{"formula": "rhombohedral GdCuF6", "sg": "R-3m, No. 166", "xc": "SevenNet-0 (machine-learned potential)", "elastic stiffness constant C11 [GPa]": -189.4, "elastic stiffness constant C12 [GPa]": 385.7, "elastic stiffness constant C13 [GPa]": 89.34, "elastic stiffness constant C33 [GPa]": 201.5, "elastic stiffness constant C44 [GPa]": -40.70}
{"formula": "TiCo5Pt4", "sg": "P4/mmm", "xc": "PET-OMat-S (machine-learned potential)", "elastic stiffness constant C11 [GPa]": 118.1, "elastic stiffness constant C12 [GPa]": 242.8, "elastic stiffness constant C13 [GPa]": 151.2, "elastic stiffness constant C33 [GPa]": 264.4, "elastic stiffness constant C44 [GPa]": 97.84}
{"formula": "hexagonal LuF3", "sg": "P6_3/m, No. 176", "case": "with the lattice vectors of NpF3", "xc": "PET-OMat-S+D3(BJ) (machine-learned potential)", "elastic stiffness constant C11 [GPa]": 71.70, "elastic stiffness constant C12 [GPa]": 13.12, "elastic stiffness constant C13 [GPa]": 24.11, "elastic stiffness constant C33 [GPa]": 10.91, "elastic stiffness constant C44 [GPa]": 1.51}
{"formula": "tetragonal VFe", "sg": "P4/mmm, No. 123", "xc": "GGA-PBEsol", "remark": "doubtful: the cell is unstable against strain in DFT", "elastic stiffness constant C11 [GPa]": 361.5, "elastic stiffness constant C12 [GPa]": 144.8, "elastic stiffness constant C13 [GPa]": 172.6, "elastic stiffness constant C33 [GPa]": 234.7, "elastic stiffness constant C44 [GPa]": 51.14}
{"formula": "tetragonal Co2Mn", "sg": "I4/mcm, No. 140", "xc": "MACE-MPA-0 (machine-learned potential)", "elastic stiffness constant C11 [GPa]": 181.3, "elastic stiffness constant C12 [GPa]": 205.1, "elastic stiffness constant C13 [GPa]": 148.8, "elastic stiffness constant C33 [GPa]": 380.4, "elastic stiffness constant C44 [GPa]": 80.11}
{"formula": "tetragonal Sc2FeGa4Sn2", "sg": "I4/mmm, No. 139", "xc": "MACE-MPA-0 (machine-learned potential)", "elastic stiffness constant C11 [GPa]": 123.0, "elastic stiffness constant C12 [GPa]": 28.38, "elastic stiffness constant C13 [GPa]": 41.31, "elastic stiffness constant C33 [GPa]": 138.3, "elastic stiffness constant C44 [GPa]": -10.57}
{"formula": "tetragonal Hf5Co4Ge", "sg": "P4/mmm, No. 123", "xc": "PET-OMat-S (machine-learned potential)", "elastic stiffness constant C11 [GPa]": 208.2, "elastic stiffness constant C12 [GPa]": 112.3, "elastic stiffness constant C13 [GPa]": 98.36, "elastic stiffness constant C33 [GPa]": 204.9, "elastic stiffness constant C44 [GPa]": -17.67}
{"formula": "tetragonal TlLiHgTe2", "sg": "I-4m2, No. 119", "xc": "PET-MAD-S 1.6 (machine-learned potential)", "elastic stiffness constant C11 [GPa]": 42.57, "elastic stiffness constant C12 [GPa]": 8.30, "elastic stiffness constant C13 [GPa]": 14.46, "elastic stiffness constant C33 [GPa]": 42.25, "elastic stiffness constant C44 [GPa]": -3.46}
{"formula": "cubic VCu", "sg": "Pm-3m, No. 221", "xc": "PET-OMat-S (machine-learned potential)", "remark": "doubtful: the cell is unstable against strain in DFT", "elastic stiffness constant C11 [GPa]": 117.8, "elastic stiffness constant C12 [GPa]": 168.8, "elastic stiffness constant C44 [GPa]": 91.51}
{"formula": "tetragonal Y3O4Br", "sg": "P4/mmm, No. 123", "xc": "MACE-MPA-0 (machine-learned potential)", "remark": "doubtful: the cell is unstable against strain in DFT", "elastic stiffness constant C11 [GPa]": 187.4, "elastic stiffness constant C12 [GPa]": 58.41, "elastic stiffness constant C13 [GPa]": 13.76, "elastic stiffness constant C33 [GPa]": 77.32, "elastic stiffness constant C44 [GPa]": -9.96}
{"formula": "tetragonal MnPd2PtNi4", "sg": "P4/mmm, No. 123", "xc": "GGA-PBEsol", "elastic stiffness constant C11 [GPa]": 282.0, "elastic stiffness constant C12 [GPa]": 166.8, "elastic stiffness constant C13 [GPa]": 165.7, "elastic stiffness constant C33 [GPa]": 256.2, "elastic stiffness constant C44 [GPa]": 122.8, "Poisson's ratio (Hill)": 0.310}
{"formula": "rhombohedral Ga5NAs2Sb2", "sg": "R3m, No. 160", "xc": "MACE-MPA-0 (machine-learned potential)", "elastic stiffness constant C11 [GPa]": 40.22, "elastic stiffness constant C12 [GPa]": 78.36, "elastic stiffness constant C13 [GPa]": 30.86, "elastic stiffness constant C33 [GPa]": 103.3, "elastic stiffness constant C44 [GPa]": 18.65}